DFT results

Compound	Theory	Remark	Result
SiH2I2(a) → SiH2I(a) + I(a) on the Si-terminated (112) face of the tetragonal polymorph of MoSi2	rev-vdW-DF2	this method missed its lab check	E_TS − E_IS, with the adsorbed reactant as initial state 0.18 eV; transition-state energy relative to the gas-phase reactant -0.46 eV
dissociation of adsorbed SiF2I2 into SiFI2* and F* on Si-terminated NbSi2(10-12)	RPBE//rev-vdW-DF2	a lower path, on which other bonds change too, may exist; DFT didn't follow the whole path; the reactant is unbound in this method, so this means little	E_TS − E_IS, with the adsorbed reactant as initial state 0.71 eV
the reaction RuO3(OH)* → RuO4* + H* on Ru(10-15)	optB88-vdW//rev-vdW-DF2	the same calculation in rev-vdW-DF2 missed its lab check	E_TS − E_IS, with the adsorbed reactant as initial state 1.07 eV
Al(N(CH3)2)3* → Al(N(CH3)2)2* + N(CH3)2* on the Al/Sc-terminated Al3Sc(111) surface	optB88-vdW//rev-vdW-DF2	the same calculation in rev-vdW-DF2 missed its lab check	E_TS − E_IS, with the adsorbed reactant as initial state 0.54 eV; transition-state energy relative to the gas-phase reactant -1.59 eV